r²SCAN run on HfB2 (hafnium diboride) (No. 191), Os impurity, rich limits set by the pure elements or spontaneous vacancies, ignoring other compounds (remark: this method missed its lab check; may not be converged with the cell's size; this route is in doubt) finished: equilibrium activation energy of diffusion by Hf vacancies, from its most stable site (Hf-rich) = 9.55 eV, equilibrium activation energy of diffusion by Hf vacancies, from its most stable site (B-rich) = 6.15 eV
HSE06 on r2SCAN geometries run on a-InZnO (In:Zn = 1:3), Zn atom (bonded to 5 O; to 4 O without the defect; 2.67 Å from the defect) at interstitial H (charge -1; as a hydroxyl; nearest metals Zn at 2.5 Å, Zn at 2.6 Å, Zn at 2.7 Å, Zn at 2.7 Å and Zn at 2.8 Å) (remark: such values missed their lab check; a learned potential made the glass; it may ionize in a larger cell; metals trap two of the electrons, and in HSE06 such forms are almost never as stable as charge +1; includes a lasting rearrangement of the glass) finished: quadrupole coupling C_Q of ⁶⁷Zn = -33.7 MHz
PBEsol run on bare monoclinic HfO2(-111), band of the Si-N stretch of N bonded to two C, Hf and Si (mixed with the symmetric Si-C stretch of CH3 bonded to Si; symmetric N-C stretch of CH3 bonded to N; one mode per cell) at the reacting site after the step SiMe2(NMe2)2 → SiMe2(NMe2)* + NMe2*, 1.3 nm² cell (remark: such values missed their lab check in r2SCAN+rVV10; the product may have lower forms) finished: harmonic wavenumber = 589 cm-1
PBE0-D3(BJ)//ωB97X-D3(BJ) run on gas-phase ligand exchange MoH2(EtCp)2 + AlCl3 → MoH(EtCp)2Cl + AlHCl2 (remark: not checked against measurements) finished: reaction enthalpy at 298 K = 79.3 kJ/mol
RPBE run on Ge solute atom at the [001] symmetric tilt Σ5 (210) grain boundary in face-centred cubic Ir, one solute atom per 0.83 nm² (remark: only its sign in r2SCAN was checked against measurements; the fracture surfaces are metastable) finished: Rice-Wang change in the work of separation per solute atom (negative if embrittling) (solute at its most stable site on either fracture surface) = -1.32 eV
detailed balance with unit sticking on r2SCAN+rVV10//rev-vdW-DF2 run on Al(C2H5)2Cl adsorbed on IrAl(110) exposing both Al and Ir atoms (remark: the same calculation in rev-vdW-DF2 missed its lab check on binding energies) finished: log10 of the desorption rate constant in s⁻¹ (300 °C) = -1.9, log10 of the desorption rate constant in s⁻¹ (400 °C) = 1.1
optB88-vdW//rev-vdW-DF2 run on RuH2(PF3)4* → RuH(PF3)4* + H* on Ru(0001) precovered with 5.7 CO/nm², 1.59 nm² cell (remark: the same calculation in rev-vdW-DF2 missed its lab check on clean surfaces' barriers) finished: energy of the transition state relative to the gas-phase reactant = -1.63 eV
RPBE//r2SCAN+rVV10 run on Cl-Si(100) surface (2×1, 1 Cl on each dimer atom), etch step (*Si)2(*SiCl)SiCl + HCl(g) → (*Si)2SiCl2 + *SiHCl (HCl breaking the Si-Si dimer bond; doped with As; As in place of a subsurface Si, two bonds from the site), 1.18 nm² cell (remark: not checked against measurements; a state is metallic, and so sensitive to the k-mesh) finished: adsorption energy before reaction (negative if bound) = 0.05 eV